Computed values

TaMnFeSn (space group F-43m) (at 300 K) was studied in r²SCAN, where its lattice thermal conductivity equals 11 W/(m K), its isotopically pure lattice thermal conductivity equals 12 W/(m K), its lattice thermal conductivity in 100 nm grains equals 7.7 W/(m K), its lattice thermal diffusivity equals 4.5 mm²/s, its isochoric heat capacity equals 2.56 MJ/(m³ K) and its heat capacity weighted anharmonic linewidth percent of frequency equals 0.64. BaMnRhO6 (space group P312, no. 149) (at T = 600 K) was studied in r²SCAN, where its lattice thermal conductivity (a) equals 3.3 W/(m K), its lattice thermal conductivity (b) equals 3.3 W/(m K) and its lattice thermal conductivity (c) equals 1.5 W/(m K). Sr7Ru4O19 (space group C2/m) (at 300 K) was studied in r²SCAN, where its lattice thermal conductivity equals 1.5 W/(m K), its isotopically pure lattice thermal conductivity equals 1.5 W/(m K), its lattice thermal conductivity in 100 nm grains equals 1.3 W/(m K), its lattice thermal diffusivity equals 0.56 mm²/s, its isochoric heat capacity equals 2.61 MJ/(m³ K) and its heat capacity weighted anharmonic linewidth percent of frequency equals 4.2. Within r2SCAN+rVV10, InAlS3 (space group Cmc21, no. 36) (at T = 600 K) is found to have a lattice thermal conductivity of 2.7 W/(m K), an isotopically pure lattice thermal conductivity of 2.7 W/(m K), a lattice thermal conductivity in 100 nm grains of 1.8 W/(m K), a lattice thermal diffusivity of 1.5 mm²/s, an isochoric heat capacity of 1.80 MJ/(m³ K) and a heat capacity weighted anharmonic linewidth percent of frequency of 4.2.